Computed values

compound  system  functional  remark  dissociation energy (T = 0 K) [eV]
gas-phase dissociation InMe3(py)⁻ → InMe2(py)⁻ (as loosely held pieces) + CH3  py: pyridine  ωB97M-V//ωB97X-D3(BJ)  not checked against measurements  2.47
gas-phase dissociation Sn(OAc)2⁻ (rearranged) → Sn(OAc)⁻ (rearranged) + OAc  -  ωB97M-V//ωB97X-D3(BJ)  not checked against measurements  4.17
fragmentation pathway [SnFCl2]⁺ → SnCl2 + [F]⁺ (gas phase)  -  ωB97M-V//ωB97X-D3(BJ)  not checked against measurements  11.26
VI3⁻(g) → VI2⁻(g) + I(g)  -  ωB97M-V//ωB97X-D3(BJ)  not checked against measurements; unsure, as CCSD(T) disagrees  3.37